First-principles data

formula	system	method	remark	result
β-Si3N4(0001) with 6.0 NH2 and 6.0 NH per nm²	band of the N-H stretch of hydrogen-bonded NH2 bonded to Si (one mode per cell) at the reacting site after the step N-H* + Hf(NMe2)4 → N-Hf(NMe2)3* + HNMe2, 1.5 nm² cell	r2SCAN+rVV10	not checked against measurements; the product may have lower forms	integrated IR absorption intensity per cell, polarised along the surface normal 73 km/mol
H-covered 4H-SiC(0001) with bilayer steps	band of the Si-H stretch of SiH bonded to three C (one mode per cell) at the reacting site before the step H* + H* → H2(g) (at an atom of a step's edge and the lower terrace's nearest (C-H and Si-H); with very narrow terraces), 2.6 nm² cell	PBEsol	not checked against measurements; rough, from few k-points	IR intensity per cell summed over both in-plane directions 9.8 km/mol
α-cristobalite SiO2(101) with 4.9 single silanols per nm²	band of the bend of OH bonded to Si (mixed with the motion of the slab's own bonds; Si-O stretch of OH bonded to Si; the higher in wavenumber of 2 such; 4 modes per cell) at the reacting site before the step O-H* + Hf(OMe)4 → O-Hf(OMe)3* + MeOH, 1.6 nm² cell	rev-vdW-DF2	not checked against measurements	integrated IR absorption intensity per cell, polarised along the surface normal 110 km/mol
(10-10) surface of AlN with one NH2 group bonded to each outermost aluminum and one hydrogen atom to each outermost nitrogen	band of the symmetric N-H stretch of hydrogen-bonded NH2 bonded to Al (one mode per cell) at the reacting site after the step N-H* + Hf(NMe2)4 → N-Hf(NMe2)3* + HNMe2, supercell cross-section 0.9 nm²	r2SCAN+rVV10	not checked against measurements; noisy force constants; the product may have lower forms	integrated IR absorption intensity per cell, polarised along the surface normal 2.2 km/mol
hydroxyl-terminated α-Al2O3(0001) (15.3 μ-OH/nm²)	band of the C-H stretch of CH bonded to two C (the lower in wavenumber of 2 such; 2 modes per cell) at the reacting site after the step O-H* + Hf(MeCp)2Me(OMe) → O-Hf(MeCp)2(OMe)* + CH4, supercell cross-section 1.4 nm²	PBEsol	not checked against measurements; the product may have lower forms; rough, from few k-points	IR intensity per cell summed over both in-plane directions 28 km/mol
H-covered In0.5Ga0.5P(001)-2×2	band of the rock of PH2 bonded to P (one mode per cell) at the reacting site after the step PH3(g) + H* → PH2* + H2(g) (at a surface P atom; with one H on each dimer), supercell cross-section 1.3 nm²	rev-vdW-DF2	not checked against measurements; the product may have lower forms	integrated IR absorption intensity per cell, polarised along the surface normal 0.0 km/mol
Ge(100)-(2×1), with one H on each dimer atom	band of the umbrella of CH3 bonded to C (mixed with the wag of CH2 bonded to C and N; 3 modes per cell) at the reacting site after the step Ge-H* + Hf(NEtMe)4 → Ge-Hf(NEtMe)3* + HNEtMe, 1.3 nm² cell	PBEsol	not checked against measurements; the product may have lower forms; rough, from few k-points	IR intensity per cell summed over both in-plane directions 9.4 km/mol
bare Si(001) slab with the (2×1) reconstruction	band of the scissor of BH2 bonded to two Ge (one mode per cell) at the reacting site after the step BH3(g) → BH2* + H* (at the two atoms of one dimer (bare Ge and bare Ge)), supercell cross-section 2.4 nm²	rev-vdW-DF2	not checked against measurements; the product may have lower forms	integrated IR absorption intensity per cell, polarised along the surface normal 11 km/mol
clean Si0.75Ge0.25(001)-2×1	band of the bend of SiH bonded to two Cl and Si (the higher in wavenumber of 2 such; one mode per cell) at the reacting site after the step SiH2Cl2(g) → SiHCl2* + H* (at the two atoms of one dimer (bare Si and bare Si)), supercell cross-section 2.4 nm²	PBEsol	not checked against measurements; the product may have lower forms	integrated IR absorption intensity per cell, polarised along the surface normal 0.1 km/mol
Si0.5Ge0.5(100)-(2×1), with one H on each dimer atom	band of the bend of GeH bonded to three Si (2 modes per cell), 1.2 nm² cell	rev-vdW-DF2	not checked against measurements; one random arrangement of the alloy	integrated IR absorption intensity per cell, polarised along the surface normal 0.3 km/mol
bare Ru(0001) surface	band of the symmetric Ru-O stretch of O bonded to three Ru (one mode per cell) at the reacting site after the step MoO2Cl2 → MoOCl2* + O*, supercell cross-section 1.0 nm²	PBEsol	not checked against measurements; the product may have lower forms	integrated IR absorption intensity per cell, polarised along the surface normal 1.7 km/mol
HfO2(-111) (monoclinic, hydroxylated, terminal OH 2.3/nm², bridging OH 2.3/nm²)	band of the O-H stretch of hydrogen-bonded OH bonded to two Hf (one mode per cell) at the reacting site before the step OH* + aniline → NHPh* + H2O, supercell cross-section 1.3 nm²	r2SCAN+rVV10	not checked against measurements	integrated IR absorption intensity per cell, polarised along the surface normal 38 km/mol
hydroxylated MgO(111), with 13.1 bridging OH per nm²	band of the bend of OH bonded to three Mg (6 modes per cell) at the reacting site after the step O-H* + MoO2Cl2 → O-MoO2Cl* + HCl, supercell cross-section 0.9 nm²	PBEsol	not checked against measurements; the product may have lower forms; less sure, as it couples to atoms that were held	integrated IR absorption intensity per cell, polarised along the surface normal 5.5 km/mol